First-principles data

Ba₂CoMoO₆ in #225, vanadium-on-molybdenum substitution, 1 in 4 / PBEsol / substitution energy -0.22 eV
MgLa2VO6 in R-3, (11-20) surface, 5.5 Å film / r2SCAN (remark: doubtful: the result may have an error that comes from the set-up or the analysis) / largest on-site spin moment 0.765 μB
monoclinic HfO2 in P21/c, (100) surface, 5.0 Å film / sX-LDA / electron affinity χ 3.92 eV; vs lab value: HfO2 (phase not stated): electron affinity = 2.7 eV
Ag₂AuSn in #123, point defect Cu_Ag, 1 in 16 / PBEsol / substitution energy 0.28 eV